Computed values

- SrGeCl6 [Fm-3m]: BEEF-vdW formation energy from the elements -1.38 eV atom⁻¹
- B3PAsSb [P3m1], at 4 GPa: GGA-PBEsol volume per atom 13.9 Å³/atom
- YMn2SiP [I4mm]: PBEsol+DMFT maximum dynamically screened moment of a d shell in the paramagnetic state 1.911 Bohr magnetons, max. d-shell μ_inst 2.590 Bohr magnetons
- Cd2OS [Cm]: evGW0@r2SCAN calculated smallest valence-to-conduction band gap at the same k-point 1.093 eV
- GdSH [P63/mmc]: PET-OMat-S (machine-learned potential) formation energy from the elements -1.56 eV atom⁻¹
- ZrNiSi [C2/m]: r²SCAN formation energy from the elements -0.84 eV atom⁻¹
- GeGaAsS [P3m1]: rev-vdW-DF2 directional harmonic mean hole mass ⟨1/mh*⟩⁻¹ 0.281 m0, Hill shear modulus 20.83 GPa, polycrystalline Young's modulus (Hill) 51.37 GPa, elastic tensor component C11 108.8 GPa, elastic tensor component C12 23.82 GPa
- L12 Ni3In: r2SCAN-L density of electronic states g(E) within roughly 0.2 eV on either side of the Fermi level 0.818 states/eV per atom, average vF 2.690 10⁵ m/s, spin polarisation in the vicinity of the Fermi level -62.50 %, maximum local spin moment 0.294 Bohr magnetons
- NaSc2NbO6 [R3]: GGA-PBEsol formation energy from the elements -3.05 eV atom⁻¹
- B2 KH, +2.4% equibiaxial strain in (001), other strain components zero: HSE lowest zone-centre optic mode frequency (negative when imaginary) 338.7 1/cm
- HfTeH2 [R-3m]: rVV10 elastic tensor component C44 8.94 GPa, isotropic Poisson ratio (VRH) 0.278
- CdZn4Se4Te [Imm2], at a pressure of 1.5 GPa: MACE-MPA-0+D3(BJ) (machine-learned potential) volume per atom 24.4 Å³/atom
- YSeF [Pnma]: r²SCAN (remark: doubtful) formation energy from the elements -3.22 eV atom⁻¹
- MoIrPt8 [P4/m]: PBEsol+DMFT maximum dynamically screened moment of a d shell in the paramagnetic state 0.078 Bohr magnetons, max. d-shell μ_inst 1.788 Bohr magnetons, quasiparticle mass renormalisation 1.012
- InAl2P3 [Imm2]: GFN1-xTB (tight binding) volume per atom 23.0 Å³/atom
- BaSr3SbBr5 [Imm2], -2.4% biaxial strain in the (010) plane, other dimensions held: r²SCAN (remark: without LO-TO splitting) highest Γ-point phonon frequency 166 1/cm